Computed values

r²SCAN predicts that a freestanding 0.66-nm-thick (111)-oriented thin film of cubic Rh (space group Fm-3m, No. 225) (thickness: 3 atomic layers, adsorbate: F (ordered, top side only), coverage: 8 atoms/nm²) (remark: not checked against measurements) has an E_ads per F atom (vs. ½ F2, negative = exothermic, ZPE excluded) of -2.70 eV.
DD-PBE0 + transition-state theory with r2SCAN prefactors gives an O vacancy in amorphous In-Ga-Zn oxide (In:Ga:Zn = 3:1:2) (mean over sites) (remark: a learned potential made the glass; not checked against measurements; only 12 of 28 sites gave a value; in r2SCAN it would probably ionise first at most sites; a larger cell would probably lower r2SCAN's barrier at most sites) a log10 rate constant (s⁻¹) at 100 °C for the lowest-barrier vacancy migration step, q = 0 of -11.3, a log10 rate constant (s⁻¹) at 250 °C for the lowest-barrier vacancy migration step, q = 0 of -4.1 and a log10 rate constant (s⁻¹) at 400 °C for the lowest-barrier vacancy migration step, q = 0 of -0.1.
HSE06 on r2SCAN+rVV10 geometries gives SrTiO3 (perovskite, 8 f.u. cell, 5 Ca in place of Sr) (one quasi-random cell, stress-free, space group Pm) (remark: not checked against measurements) a computed bandgap energy of 3.87 eV.
scalar-relativistic LDA predicts that a two-atom system of uncharged Fe and Cs in free space (lowest-energy state found, with respect to the isolated atoms) (remark: not checked against measurements) has a pair potential V(r) at r = 2.2 Å of -0.781 eV, a pair potential V(r) at r = 2.4 Å of -1.145 eV and a pair potential V(r) at r = 2.6 Å of -1.358 eV.
B2GP-PLYP-D3(BJ)//ωB97X-D3(BJ) predicts that loss of neutral BCl2 on electron ionization of gaseous BCl2(NSi2H6) to leave a rearranged NSi2H6⁺ cation and 2 free electrons (remark: not checked against measurements) has a 0 K thermochemical limit for the reaction of 11.55 eV.
B2GP-PLYP-D3(BJ)//ωB97X-D3(BJ) gives the gas-phase dissociative ionization e⁻ + Ti(NEtMe)2 → Ti(NEtMe) + NEtMe⁺ (rearranged) + 2 e⁻ (remark: not checked against measurements; a ground state's spin is unsure) a 0 K thermochemical limit for the reaction of 8.82 eV.
r2SCAN+rVV10 gives EtSH adsorbed on bare Si(100), with buckled dimers (p(2×2)) (molecular adsorbate, areal density 0.85 nm⁻²) (remark: at best metastable, as a reacted form is lower in r2SCAN+rVV10) a surface deformation energy of 0.20 eV, an adsorbate deformation energy of 0.02 eV, a ΔE_int of the deformed adsorbate and slab of -1.64 eV and a nonlocal dispersion contribution to the adsorption energy of -0.27 eV.
DD-PBE0 predicts that substitutional N at the O site in a-InGaZnO with In:Ga:Zn = 4:2:3 (at an O site with original In–O bond lengths of 2.07, 2.10 and 2.17 Å) (remark: a learned potential made the glass; not checked against measurements, and a related check on crystals missed; a single hole may be bound too weakly; one site in one model) has an effective Hubbard correlation energy U of the defect of 0.33 eV.